{"formula": "triclinic Li2Sc2SiGe3O12", "sg": "No. 1", "xc": "rigid-ion Morse (force field)", "lowest ω_opt(Γ) (< 0 if imaginary) [1/cm]": 95.89}
{"formula": "GaS", "case": "sheet, +3.6% biaxial strain in its plane", "xc": "PBEsol", "lowest ω_opt(Γ) (< 0 if imaginary) [1/cm]": 70.02}
{"formula": "monoclinic Ge3Si5", "sg": "No. 8", "case": "+1.5% uniaxial deformation along [100]", "xc": "LDA", "lowest ω_opt(Γ) (< 0 if imaginary) [1/cm]": 76.67}
{"formula": "tetragonal Sr2ZrTiO6", "sg": "No. 123", "xc": "SevenNet-0 (machine-learned potential)", "lowest ω_opt(Γ) (< 0 if imaginary) [1/cm]": -272.5}
{"formula": "bismuth chloride", "case": "nanosheet", "xc": "PBE", "lowest ω_opt(Γ) (< 0 if imaginary) [1/cm]": 40.40}
{"formula": "CdZnTe2", "sg": "P3m1", "case": "-3% biaxial strain in the (0001) plane", "xc": "LDA", "lowest ω_opt(Γ) (< 0 if imaginary) [1/cm]": 31.77}
{"formula": "hexagonal La2O3", "sg": "P-3m1", "xc": "PBEsol", "lowest ω_opt(Γ) (< 0 if imaginary) [1/cm]": 103.9}
{"formula": "monoclinic BeCd4Zn3Se8", "sg": "No. 6", "xc": "MACE-MPA-0+D3(BJ) (machine-learned potential)", "lowest ω_opt(Γ) (< 0 if imaginary) [1/cm]": 23.74}
{"formula": "monoclinic Hf3TaTi4Si8", "sg": "No. 6", "xc": "PET-OMat-S (machine-learned potential)", "lowest ω_opt(Γ) (< 0 if imaginary) [1/cm]": 95.83}
{"formula": "orthorhombic NbHfO4", "sg": "No. 65", "xc": "PET-OMat-S (machine-learned potential)", "lowest ω_opt(Γ) (< 0 if imaginary) [1/cm]": 100.5}
{"formula": "HgSb4", "sg": "P21/c", "xc": "PBE", "lowest ω_opt(Γ) (< 0 if imaginary) [1/cm]": 18.49}
{"formula": "tetragonal MgZn5Bi4", "sg": "No. 111", "xc": "PET-OMat-S (machine-learned potential)", "lowest ω_opt(Γ) (< 0 if imaginary) [1/cm]": -37.03}
{"formula": "orthorhombic Ge4SSe2Te", "sg": "No. 25", "xc": "WC", "lowest ω_opt(Γ) (< 0 if imaginary) [1/cm]": -97.15}
{"formula": "Au2PbP2", "sg": "Cmcm", "xc": "MACE-MPA-0 (machine-learned potential)", "lowest ω_opt(Γ) (< 0 if imaginary) [1/cm]": 12.41}
{"formula": "cubic BaTiO3", "sg": "Pm-3m", "xc": "PBE", "lowest ω_opt(Γ) (< 0 if imaginary) [1/cm]": -247.4, "relative permittivity εr (electronic contribution, averaged over directions)": 6.782, "long-wavelength refractive index n∞ averaged over polarisation directions": 2.604, "birefringence Δn (ne − no)": 0.000, "measured": "refractive index = 2.4 (cubic, single crystal, approximate, above Curie point, interferometry); BaTiO3 (P4mm): electronic permittivity = 5.76 (approximate, square of visible refractive index 2.4), size of the birefringence = 0.07 (single crystal)"}
{"formula": "Zn2InAlO5", "sg": "P63/mmc", "xc": "r2SCAN", "lowest ω_opt(Γ) (< 0 if imaginary) [1/cm]": 31.30, "relative permittivity εr (electronic contribution, averaged over directions)": 3.796, "long-wavelength refractive index n∞ averaged over polarisation directions": 1.948, "birefringence Δn (ne − no)": -0.028}
{"formula": "HgZnS2", "sg": "P3m1", "case": "at 1 GPa", "xc": "MACE-MPA-0 (machine-learned potential)", "lowest ω_opt(Γ) (< 0 if imaginary) [1/cm]": 46.40}
{"formula": "tetragonal SiS2", "sg": "I-42d", "xc": "MACE-MPA-0+D3(BJ) (machine-learned potential)", "lowest ω_opt(Γ) (< 0 if imaginary) [1/cm]": 111.1}
{"formula": "half-Heusler MgCuSb", "case": "biaxial ε∥ = -0.75%, (001) plane", "xc": "PET-MAD-S 1.6 (machine-learned potential)", "lowest ω_opt(Γ) (< 0 if imaginary) [1/cm]": 165.3}
{"formula": "trigonal CdZnSSe", "sg": "No. 156", "xc": "PBE", "lowest ω_opt(Γ) (< 0 if imaginary) [1/cm]": 47.65}
{"formula": "rhombohedral Sb2SSeTe", "sg": "No. 160", "case": "biaxial ε∥ = +0.75%, (0001) plane", "xc": "PBE+D3(BJ)", "lowest ω_opt(Γ) (< 0 if imaginary) [1/cm]": 48.98}
{"formula": "monoclinic YAlGa2N4", "sg": "No. 6", "xc": "PBE", "lowest ω_opt(Γ) (< 0 if imaginary) [1/cm]": 111.8, "relative permittivity εr (electronic contribution, averaged over directions)": 6.175}
{"formula": "cubic Cs2PdF6", "sg": "No. 225", "case": "at the lattice parameters of Rb2PdF6", "xc": "r2SCAN", "lowest ω_opt(Γ) (< 0 if imaginary) [1/cm]": 80.46}
{"formula": "tetragonal Ga2AlPAs2", "sg": "No. 119", "case": "-3.6% biaxial (100) strain at constant perpendicular cell length", "xc": "PBEsol", "lowest ω_opt(Γ) (< 0 if imaginary) [1/cm]": 69.62}
{"formula": "rhombohedral GeSi3", "sg": "No. 160", "xc": "PET-MAD-S 1.6 (machine-learned potential)", "lowest ω_opt(Γ) (< 0 if imaginary) [1/cm]": 99.63}
{"formula": "rhombohedral GaBP2", "sg": "No. 160", "case": "+2% biaxial (0001) strain at constant perpendicular cell length", "xc": "PET-OMAD-S (machine-learned potential)", "lowest ω_opt(Γ) (< 0 if imaginary) [1/cm]": 119.2}
{"formula": "MgZnW2O8", "sg": "P2", "case": "+3% biaxial strain in the (001) plane", "xc": "PBE", "lowest ω_opt(Γ) (< 0 if imaginary) [1/cm]": 70.64, "relative permittivity εr (electronic contribution, averaged over directions)": 4.651, "long-wavelength refractive index n∞ averaged over polarisation directions": 2.157}
{"formula": "cubic ScGa3N4", "sg": "No. 221", "case": "biaxial ε∥ = +1.5%, (110) plane", "xc": "GFN1-xTB (tight binding)", "lowest ω_opt(Γ) (< 0 if imaginary) [1/cm]": 95.24}
{"formula": "trigonal zinc silicon nitride", "sg": "No. 156", "xc": "PET-OMAD-S (machine-learned potential)", "lowest ω_opt(Γ) (< 0 if imaginary) [1/cm]": 181.0}
{"formula": "trigonal selenium", "sg": "No. 152", "case": "+2% uniaxial deformation along [0001]", "xc": "PBE+D3(BJ)", "lowest ω_opt(Γ) (< 0 if imaginary) [1/cm]": 125.5}
{"formula": "trigonal Ga5InN4As2", "sg": "No. 156", "xc": "PET-MAD-S 1.6 (machine-learned potential)", "lowest ω_opt(Γ) (< 0 if imaginary) [1/cm]": 27.06}
{"formula": "rhombohedral CdPtCl6", "sg": "No. 148", "xc": "PBE", "lowest ω_opt(Γ) (< 0 if imaginary) [1/cm]": 68.09}